With r²SCAN+rVV10, we obtain for (001)-oriented polar orthorhombic Hf0.5Zr0.5O2 (space group Pca2_1) between short-circuited (111)-oriented copper electrodes (8 cation planes thick, ordered alloy, fcc Cu strained to fit the film, abrupt single-domain model, polarization counted from cubic fluorite) (remark: the same calculation in HSE06 missed its lab check) an electron barrier Φe at the interface with negative bound polarization charge of 2.03 eV, an electron Schottky barrier height with polarization pointing toward the interface of 2.50 eV, a depth of the valence-band maximum below the electrode Fermi level (P away from the interface) of 2.59 eV and a hole injection barrier at the electrode to which the polarization points of 2.13 eV.
With PBEsol with a finer k-mesh on r²SCAN+rVV10 geometries, we obtain for a capacitor stack at 0 V (film: wurtzite GaN (0001), both electrodes: Hf (0001)) (8 cation planes thick, hcp Hf strained to fit the film, single domain) (remark: the same calculation in HSE06 missed its lab check; an interface reacted; a band edge may be pinned at the Fermi level; in GaN, electron barriers came out too high and hole barriers too low) an electron barrier Φe at the interface with negative bound polarization charge of 0.31 eV, an electron Schottky barrier height with polarization pointing toward the interface of 1.43 eV, a depth of the valence-band maximum below the electrode Fermi level (P away from the interface) of 1.58 eV and a hole injection barrier at the electrode to which the polarization points of 0.46 eV.
Calculations on a short-circuited TiN(111)/Hf0.5Zr0.5O2(001)/TiN(111) capacitor with a polar Pca2_1 film and Ti-terminated electrodes (8 cation planes thick, ordered alloy, rock-salt TiN strained to fit the film, abrupt single-domain model, polarization counted from cubic fluorite, with 1/2 F added for each outermost cation at its top interface, polarized toward the top interface) with TASK on r²SCAN+rVV10 geometries (remark: the same calculation in HSE06 missed its lab check; sensitive to spin) yield an electron barrier Φe at the interface with negative bound polarization charge of 1.18 eV, an electron Schottky barrier height with polarization pointing toward the interface of 0.95 eV, a depth of the valence-band maximum below the electrode Fermi level (P away from the interface) of 4.17 eV and a hole injection barrier at the electrode to which the polarization points of 4.40 eV.
Calculations on a shorted capacitor of polar (Pca21) Hf0.5Zr0.5O2 (001) between W(110) electrodes (8 cation planes thick, ordered alloy, bcc W strained to fit the film, abrupt single-domain model, polarization counted from cubic fluorite, with 1/2 O removed for each outermost cation at its top interface, polarized away from the top interface) with PBEsol with a finer k-mesh on r²SCAN+rVV10 geometries (remark: the same calculation in HSE06 missed its lab check) yield an electron barrier Φe at the interface with negative bound polarization charge of 1.37 eV, an electron Schottky barrier height with polarization pointing toward the interface of 1.64 eV, a depth of the valence-band maximum below the electrode Fermi level (P away from the interface) of 2.68 eV and a hole injection barrier at the electrode to which the polarization points of 2.42 eV.
Calculations on a shorted capacitor of polar (Pca21) Hf0.5Zr0.5O2 (001) between Mo(110) electrodes (8 cation planes thick, ordered alloy, bcc Mo strained to fit the film, abrupt single-domain model, polarization counted from cubic fluorite, with 1/2 O added and 1/2 H added for each outermost cation at its top interface, polarized away from the top interface) with r²SCAN+rVV10 (remark: the same calculation in HSE06 missed its lab check) yield an electron barrier Φe at the interface with negative bound polarization charge of 1.82 eV, an electron Schottky barrier height with polarization pointing toward the interface of 1.42 eV, a depth of the valence-band maximum below the electrode Fermi level (P away from the interface) of 2.78 eV and a hole injection barrier at the electrode to which the polarization points of 3.18 eV.
With HSE06 band edges on the r²SCAN+rVV10 line-up, we obtain for a short-circuited Pd(111)/wurtzite GaN(0001)/Pd(111) capacitor (8 cation planes thick, fcc Pd strained to fit the film, abrupt single-domain model) (remark: this method missed its lab check; in GaN, electron barriers came out too high and hole barriers too low) an electron barrier Φe at the interface with negative bound polarization charge of 1.89 eV, an electron Schottky barrier height with polarization pointing toward the interface of 1.67 eV, a depth of the valence-band maximum below the electrode Fermi level (P away from the interface) of 1.37 eV and a hole injection barrier at the electrode to which the polarization points of 1.59 eV.
Calculations on (111)-oriented polar orthorhombic Hf0.5Zr0.5O2 (space group Pca2_1) between short-circuited (0001)-oriented ruthenium electrodes (6 cation planes thick, ordered alloy, at -2% biaxial strain, hcp Ru strained to fit the film, abrupt single-domain model, polarization counted from cubic fluorite) with LDA on r²SCAN+rVV10 geometries (remark: the same calculation in HSE06 missed its lab check) yield an electron barrier Φe at the interface with negative bound polarization charge of 1.49 eV, an electron Schottky barrier height with polarization pointing toward the interface of 1.70 eV, a depth of the valence-band maximum below the electrode Fermi level (P away from the interface) of 2.52 eV and a hole injection barrier at the electrode to which the polarization points of 2.31 eV.
With RPBE on r²SCAN+rVV10 geometries, we obtain for (0001)-oriented wurtzite AlN between short-circuited (110)-oriented NiSi2 electrodes (8 cation planes thick, fluorite-type NiSi2 strained to fit the film, abrupt single-domain model) (remark: the same calculation in HSE06 missed its lab check; an electrode reconstructed) an electron barrier Φe at the interface with negative bound polarization charge of 1.54 eV, an electron Schottky barrier height with polarization pointing toward the interface of 2.16 eV, a depth of the valence-band maximum below the electrode Fermi level (P away from the interface) of 2.81 eV and a hole injection barrier at the electrode to which the polarization points of 2.19 eV.
With spin-polarized r²SCAN+rVV10 on geometries relaxed without spin, we obtain for a short-circuited Rh(001)/BaTiO3(001)/Rh(001) capacitor with a tetragonal P4mm film (16 cation planes thick, ending in TiO2 below and BaO above, fcc Rh strained to fit the film, abrupt single-domain model, polarized toward the top interface) (remark: the same calculation in HSE06 missed its lab check) an electron barrier Φe at the interface with negative bound polarization charge of 0.44 eV, an electron Schottky barrier height with polarization pointing toward the interface of 0.76 eV, a depth of the valence-band maximum below the electrode Fermi level (P away from the interface) of 1.79 eV and a hole injection barrier at the electrode to which the polarization points of 1.47 eV.
With HSE06 band edges on the r²SCAN+rVV10 line-up, we obtain for a shorted capacitor of polar (Pca21) Hf0.5Zr0.5O2 (111) between V-ended VN(111) electrodes (6 cation planes thick, ordered alloy, rock-salt VN strained to fit the film, abrupt single-domain model, polarization counted from cubic fluorite) (remark: this method missed its lab check; the electrode is strained by up to 6.9%; an electrode reconstructed) an electron barrier Φe at the interface with negative bound polarization charge of 1.49 eV, an electron Schottky barrier height with polarization pointing toward the interface of 1.39 eV, a depth of the valence-band maximum below the electrode Fermi level (P away from the interface) of 4.28 eV and a hole injection barrier at the electrode to which the polarization points of 4.38 eV.
With r²SCAN+rVV10, we obtain for a shorted capacitor of wurtzite Al0.67Sc0.33N (0001) between Nb(110) electrodes (8 cation planes thick, ordered alloy with zigzag chains of the rarer cation, bcc Nb strained to fit the film, abrupt single-domain model) (remark: the same calculation in HSE06 missed its lab check; the electrode is strained by up to 5.1%) an electron barrier Φe at the interface with negative bound polarization charge of 0.76 eV, an electron Schottky barrier height with polarization pointing toward the interface of 0.88 eV, a depth of the valence-band maximum below the electrode Fermi level (P away from the interface) of 2.54 eV and a hole injection barrier at the electrode to which the polarization points of 2.43 eV.
Calculations on a shorted capacitor of tetragonal (P4mm) KNbO3 (001) between Au(001) electrodes (17 cation planes thick, ending in NbO2, fcc Au strained to fit the film, abrupt single-domain model) with RPBE on r²SCAN+rVV10 geometries (remark: the same calculation in HSE06 missed its lab check; sensitive to the k-mesh; carriers spilled into the film in r2SCAN+rVV10, so barriers and fields reflect a pinned band edge, not the interface) yield an electron barrier Φe at the interface with negative bound polarization charge of -0.32 eV, an electron Schottky barrier height with polarization pointing toward the interface of -0.35 eV, a depth of the valence-band maximum below the electrode Fermi level (P away from the interface) of 1.95 eV and a hole injection barrier at the electrode to which the polarization points of 1.98 eV.
With self-consistent HSE06 on r²SCAN+rVV10 geometries, we obtain for a shorted capacitor of polar (Pca21) ZrO2 (001) between Si-ended NiSi2(001) electrodes (8 cation planes thick, fluorite-type NiSi2 strained to fit the film, abrupt single-domain model, polarization counted from cubic fluorite) (remark: the same calculation in HSE06 missed its lab check; the electrode is strained by up to 5.8%; an electrode reconstructed; a hybrid is unreliable in the metal) an electron barrier Φe at the interface with negative bound polarization charge of 1.59 eV, an electron Schottky barrier height with polarization pointing toward the interface of 1.30 eV, a depth of the valence-band maximum below the electrode Fermi level (P away from the interface) of 3.92 eV and a hole injection barrier at the electrode to which the polarization points of 4.21 eV.
With PBEsol in Quantum ESPRESSO on r²SCAN+rVV10 geometries, we obtain for a wurtzite-phase AlN (0001) layer between two grounded Ti-terminated TiC (111) contacts (8 cation planes thick, rock-salt TiC strained to fit the film, abrupt single-domain model) (remark: the same calculation in HSE06 missed its lab check) an electron barrier Φe at the interface with negative bound polarization charge of 1.70 eV, an electron Schottky barrier height with polarization pointing toward the interface of 2.44 eV, a depth of the valence-band maximum below the electrode Fermi level (P away from the interface) of 2.53 eV and a hole injection barrier at the electrode to which the polarization points of 1.79 eV.
With r²SCAN+rVV10, we obtain for a wurtzite-phase Al0.67Sc0.33N (0001) layer between two grounded Ti-terminated TiN (111) contacts (8 cation planes thick, ordered alloy with zigzag chains of the rarer cation, rock-salt TiN strained to fit the film, abrupt single-domain model, with 2/3 N added for each outermost cation at its top interface, polarized toward the top interface) (remark: the same calculation in HSE06 missed its lab check; the electrode is strained by up to 5.6%) an electron barrier Φe at the interface with negative bound polarization charge of 0.62 eV, an electron Schottky barrier height with polarization pointing toward the interface of 1.76 eV, a depth of the valence-band maximum below the electrode Fermi level (P away from the interface) of 2.72 eV and a hole injection barrier at the electrode to which the polarization points of 1.57 eV.
With r²SCAN+rVV10, we obtain for a short-circuited Ag(001)/KNbO3(001)/Ag(001) capacitor with a tetragonal P4mm film (16 cation planes thick, ending in NbO2 below and KO above, fcc Ag strained to fit the film, abrupt single-domain model, polarized toward the top interface, reached by spontaneous reversal from the opposite polarity) (remark: the same calculation in HSE06 missed its lab check; sensitive to the k-mesh; carriers spilled into the film in r2SCAN+rVV10, so barriers and fields reflect a pinned band edge, not the interface) an electron barrier Φe at the interface with negative bound polarization charge of -0.60 eV, an electron Schottky barrier height with polarization pointing toward the interface of 0.62 eV, a depth of the valence-band maximum below the electrode Fermi level (P away from the interface) of 2.59 eV and a hole injection barrier at the electrode to which the polarization points of 1.37 eV.
With PBEsol on r²SCAN+rVV10 geometries, we obtain for a capacitor stack at 0 V (film: wurtzite GaN (0001), both electrodes: Re (0001)) (8 cation planes thick, hcp Re strained to fit the film, abrupt single-domain model) (remark: the same calculation in HSE06 missed its lab check; a band edge may be pinned at the Fermi level; in GaN, electron barriers came out too high and hole barriers too low) an electron barrier Φe at the interface with negative bound polarization charge of 0.10 eV, an electron Schottky barrier height with polarization pointing toward the interface of 0.97 eV, a depth of the valence-band maximum below the electrode Fermi level (P away from the interface) of 1.79 eV and a hole injection barrier at the electrode to which the polarization points of 0.92 eV.
Calculations on a shorted capacitor of wurtzite AlN (0001) between Mo(110) electrodes (6 cation planes thick, bcc Mo strained to fit the film, abrupt single-domain model) with HSE06 band edges on the r²SCAN+rVV10 line-up (remark: this method missed its lab check; the film is so thin that its interfaces distort its middle) yield an electron barrier Φe at the interface with negative bound polarization charge of 2.37 eV, an electron Schottky barrier height with polarization pointing toward the interface of 3.02 eV, a depth of the valence-band maximum below the electrode Fermi level (P away from the interface) of 3.32 eV and a hole injection barrier at the electrode to which the polarization points of 2.68 eV.
With PBEsol on r²SCAN+rVV10 geometries, we obtain for a shorted capacitor of tetragonal (P4mm) KNbO3 (001) between TiN(001) electrodes (17 cation planes thick, ending in KO, rock-salt TiN strained to fit the film, abrupt single-domain model, polarity named as it started) (remark: the same calculation in HSE06 missed its lab check; the electrode is strained by up to 6.0%; the film lost most of its polarization as it relaxed; carriers spilled into the film in r2SCAN+rVV10, so barriers and fields reflect a pinned band edge, not the interface; rough, as the potential in the film isn't linear) an electron barrier Φe at the interface with negative bound polarization charge of -0.51 eV, an electron Schottky barrier height with polarization pointing toward the interface of -0.50 eV, a depth of the valence-band maximum below the electrode Fermi level (P away from the interface) of 2.03 eV and a hole injection barrier at the electrode to which the polarization points of 2.01 eV.
Calculations on a tetragonal BaTiO3(001) film (space group P4mm) between two short-circuited SrO-terminated SrRuO3(001) electrodes (17 cation planes thick, ending in TiO2, cubic perovskite SrRuO3 strained to fit the film, abrupt single-domain model, with Zr in place of all the outermost cations at its top interface, polarized away from the top interface) with r²SCAN+rVV10 (remark: the same calculation in HSE06 missed its lab check; a band edge is near the Fermi level in r2SCAN+rVV10, so carriers may spill into the film) yield an electron barrier Φe at the interface with negative bound polarization charge of 0.89 eV, an electron Schottky barrier height with polarization pointing toward the interface of 0.28 eV, a depth of the valence-band maximum below the electrode Fermi level (P away from the interface) of 1.33 eV and a hole injection barrier at the electrode to which the polarization points of 1.93 eV.
Calculations on a wurtzite-phase AlN (0001) layer between two grounded N-terminated NbN (111) contacts (8 cation planes thick, rock-salt NbN strained to fit the film, abrupt single-domain model) with self-consistent HSE06 on r²SCAN+rVV10 geometries (remark: the same calculation in HSE06 missed its lab check; an electrode reconstructed; a hybrid is unreliable in the metal) yield an electron barrier Φe at the interface with negative bound polarization charge of 4.66 eV, an electron Schottky barrier height with polarization pointing toward the interface of 3.52 eV, a depth of the valence-band maximum below the electrode Fermi level (P away from the interface) of 0.98 eV and a hole injection barrier at the electrode to which the polarization points of 2.12 eV.
With HSE06 band edges on the r²SCAN+rVV10 line-up, we obtain for a shorted MIM capacitor with a wurtzite AlN(0001) layer and SrIrO3(001) electrodes (SrO termination) (8 cation planes thick, cubic perovskite SrIrO3 strained to fit the film, abrupt single-domain model) (remark: this method missed its lab check; an electrode reconstructed; carriers spilled into the film in r2SCAN+rVV10, so barriers and fields reflect a pinned band edge, not the interface) an electron barrier Φe at the interface with negative bound polarization charge of 5.11 eV, an electron Schottky barrier height with polarization pointing toward the interface of 2.09 eV, a depth of the valence-band maximum below the electrode Fermi level (P away from the interface) of 0.46 eV and a hole injection barrier at the electrode to which the polarization points of 3.48 eV.
Calculations on a short-circuited W(110)/wurtzite GaN(0001)/W(110) capacitor (8 cation planes thick, bcc W strained to fit the film, single domain) with PBEsol with a finer k-mesh on r²SCAN+rVV10 geometries (remark: the same calculation in HSE06 missed its lab check; an interface reacted; a band edge is near the Fermi level in r2SCAN+rVV10, so carriers may spill into the film; in GaN, electron barriers came out too high and hole barriers too low) yield an electron barrier Φe at the interface with negative bound polarization charge of 0.05 eV, an electron Schottky barrier height with polarization pointing toward the interface of 1.05 eV, a depth of the valence-band maximum below the electrode Fermi level (P away from the interface) of 1.84 eV and a hole injection barrier at the electrode to which the polarization points of 0.85 eV.
With PBEsol with a finer k-mesh on r²SCAN+rVV10 geometries, we obtain for a shorted capacitor of polar (Pca21) Hf0.5Zr0.5O2 (001) between N-ended WN(0001) electrodes (8 cation planes thick, ordered alloy, NiAs-type WN strained to fit the film, abrupt single-domain model, polarization counted from cubic fluorite) (remark: the same calculation in HSE06 missed its lab check; the electrode is strained by up to 7.2%; the relaxation didn't fully converge; an electrode reconstructed) an electron barrier Φe at the interface with negative bound polarization charge of 1.16 eV, an electron Schottky barrier height with polarization pointing toward the interface of 2.48 eV, a depth of the valence-band maximum below the electrode Fermi level (P away from the interface) of 2.93 eV and a hole injection barrier at the electrode to which the polarization points of 1.60 eV.